DFT results

Compound; Space group; System; Method; PKA displacement at t = 36.44 fs [angstrom]; PKA displacement at t = 55.5 fs [angstrom]; PKA displacement at t = 82.8 fs [angstrom]; PKA displacement at t = 122.29 fs [angstrom]; PKA displacement at t = 187.2 fs [angstrom]; PKA displacement at t = 277.9 fs [angstrom]
SiGe; F-43m; recoiling Si atom, bonded to 4 Ge, 144-atom cell at 0 K, kicked about 3° off [100], 53° from pointing at a bonded neighbour, on a line that passes 1.8 Å from the Ge atom 4.2 Å ahead, one trajectory after a recoil of 18.8 eV; r2SCAN molecular dynamics; 3.35; 4.07; 4.25; 5.04; 5.94; 6.21